crystal & space group & case & theory & remark & result \\
\hline
Si & - & gold at a substitutional site complexed with the vanadium interstitial, charge +1, spin 1/2, about C2v symmetry, nucleus: Si with 4 Si at 2.36 to 2.37 Å, 7.07 Å from the atom with the most spin, mean of 2 alike & HSE06 & the ground state is unsure; may be spin-contaminated; the isotropic part lacks core polarization & isotropic part of the ²⁹Si hyperfine tensor 25.3 MHz; axial spin-dipolar term b of the ²⁹Si A-tensor (A∥ = a$_{iso}$ + 2b) 4.48 MHz \\
amorphous 1:3:6 indium-gallium-zinc oxide & - & mean spectrum of 8 random O atoms, non-defective cell, melt-quench realization 7, spectrum broadened by 1 eV, photon energies calibrated using the experimental ZnO peak & LAK with a full core hole on r2SCAN geometries & such values missed their lab check; a learned potential made the glass & O K-edge onset energy (σ = 0.25 Mb) 531.83 eV; normalized first moment of the O K-edge XAS spectrum over 528–548 eV 538.57 eV; energy of the sole O K-edge XANES peak 535.1 eV \\
amorphous 1:1:2 indium-gallium-zinc oxide & - & O atom (bonded to 1 In and 2 Zn; to 1 In and 3 Zn without the defect; 1.52 Å from the defect) at interstitial H (charge +1; as a hydroxyl; nearest metals Zn at 2.4 Å, Zn at 2.4 Å, Zn at 2.5 Å, In at 2.7 Å and Zn at 2.8 Å) & r2SCAN & such values missed their lab check; a learned potential made the glass; includes a lasting rearrangement of the glass & ¹⁷O quadrupolar coupling constant C_Q 2.77 MHz; asymmetry parameter η of the electric field gradient tensor 0.68 \\
hydrogen interstitial (H_i) in a-In-Ga-Zn-O with In:Ga:Zn = 1:2:1 & - & average over sites & HISS + transition-state theory with r2SCAN prefactors & a learned potential made the glass; not checked against measurements; leaves out hops that are too fast for the theory, which lowers the mean & log10 of the proton hop rate (s⁻¹) to another O, lowest-barrier hop, charge state +1, 400 °C 6.9 \\
hexagonal Co & No. 194 & constant hydrostatic P = −2 GPa, tension ∥ [0001], other σ$_{ij}$ relaxed, σ and ε referenced to the state under P alone & PBEsol & past the first instability in PBEsol & net magnetic moment M per 2-atom cell at tensile strain ε = 12.5% 3.35 Bohr magnetons; net magnetic moment M per 2-atom cell at tensile strain ε = 15% 3.39 Bohr magnetons; net magnetic moment M per 2-atom cell at tensile strain ε = 17.5% 3.42 Bohr magnetons; net magnetic moment M per 2-atom cell at tensile strain ε = 20% 3.45 Bohr magnetons; net magnetic moment M per 2-atom cell at tensile strain ε = 22.5% 3.47 Bohr magnetons; net magnetic moment M per 2-atom cell at tensile strain ε = 25% 3.49 Bohr magnetons \\
TiN(111)/o-Hf$_{0.5}$Zr$_{0.5}$O$_2$/TiN(111) heterostructure with extra O at an areal density of 5.6 nm⁻² & - & Ti atom (bonded to 1 O at 1.92 Å and 4 N at 2.00 to 2.29 Å; bonded to the added N; in the electrode's outer plane that the polarization points away from) at interstitial N (1.4 Å outside the electrode's outer plane that the polarization points away from) in a stack & r2SCAN ΔSCF & atoms' shifts narrowly missed their lab check; one small model of the interface; the oxide has a head-to-head domain wall; includes a wider rearrangement of the stack; atoms move off their sites & Ti 2p BE shift vs. the same atom without the defect -0.14 eV \\
AlN(10$\bar{1}$0) (clean surface) & - & N atom (in H7NSi3; bonded to 3 Si) of reacted trisilylamine (split into H7NSi3 (on N) and 2 × H (on Al)), adsorption density 1.08 nm⁻² & r2SCAN on r2SCAN+rVV10 geometries & other products may be lower & ground-state Bader charge of N -2.31 e; QTAIM charge of N in the presence of the core hole, including the hole's charge -1.73 e; adsorbate's uptake of Bader electrons in response to core ionisation (overstates the charge transfer) 0.22 \\
cubic ZrC & No. 225 & vacancy-mediated migration of silver, occupying the C lattice site, associated with a missing C atom & PBEsol on r2SCAN geometries & not checked against measurements & impurity–vacancy binding energy (positive if attractive) 0.14 eV \\